DFT results

r2SCAN+rVV10 gives Cl substituting for Mo at the coincidence interface of tetragonal MoSi2(110) with two sheets of graphene (most stable site, one solute atom per 0.71 nm², matched at 4:13 surface cells, rotated by 13.9°, graphene strained by 2.1% and 1.8%) (remark: an idealized interface, with no sites tried inside the graphene) a shortest Cl–Si interatomic distance involving the solute of 2.27 angstrom, a shortest Cl–C interatomic distance involving the solute of 2.93 angstrom, a net atomic charge of the Cl solute (Bader) of -0.85 e and a Voronoi cell volume of the Cl solute of 19.1 Å³.